Computed values

* monoclinic Mg10GeBi (space group C2, No. 5): PBE+D3(BJ) density of states within about 0.4 eV of the Fermi energy 0.442 states/eV per atom
* rhombohedral ScAlSiO (space group R-3m, No. 166): LAK (remark: doubtful: it includes the strain energy of another functional's geometry) ΔEf -1.54 eV per atom
* orthorhombic Bi4O4Cl3Br (space group Amm2, No. 38): vdW-DF2 calculated band gap 2.46 eV
* Zn4SeTe3 (space group I-42m): r²SCAN mass per unit volume 5.562 g/cm3, average nearest-neighbor distance 2.541 Å, lattice parameter a 6.002 Å, lattice constant c 11.99 Å, mean bond length between the Zn site and its 4 nearest neighbours 2.600 Å